According to r2SCAN, a C dangling bond on a top-layer C_Si antisite back-bonded to three C atoms near the polar-face SiO$_{2}$/4H-SiC interface (model 4) (0.9 Å into the 4H-SiC from interface 1, the Si face, (0001), of 4H-SiC against SiO2, total charge +1, reaction: C-H → bare C + H in a nearby bond) (remark: one path at one site in one model; the bonds that change differ from those named; the same calculation in HSE06 missed its lab check) has a back-reaction barrier, E$_{b}$,rev of 0.13 eV.

According to rev-vdW-DF2//r2SCAN+rVV10, the reaction H* + H* → H2(g) (recombinative desorption) at neighbouring atoms of two dimers in one row (Ge-H and Ge-H) on biaxially strained H-covered Ge(001)-(2×1), ε = −3.0% (surface cell area 2.41 nm²) (remark: r2SCAN+rVV10 missed its lab check on barriers; its electronic state is in doubt) has a reverse activation barrier measured from the adsorbed final state of -0.04 eV.

At the r2SCAN+rVV10 level, the etch step *AlF2 + HF(g) → *AlF2-F + H (on 1 N) (HF splitting its H-F bond) on AlN(0001), with three F for every four top Al atoms (1.00 nm² cell) (remark: not checked against measurements; other bonds change too; the polar slab has an unscreened field; the product isn't quite the equation's) shows a back-reaction barrier of 0.83 eV.

According to RPBE//r2SCAN+rVV10, the etch step (*Si)GeCl3 + Cl(g) → *Si• + GeCl4(g) (Cl• breaking the last Ge-Si back bond, from the Ge side) on Si(111), with one H on each top Si atom (1.15 nm² cell) (remark: r2SCAN+rVV10 missed its lab check on barriers; its electronic state is in doubt; semilocal DFT tends to lower or remove radicals' barriers; the saddle covers only a later part of the step; the saddle covers only part of the step) has a reverse reaction barrier with the products still adsorbed of 0.92 eV.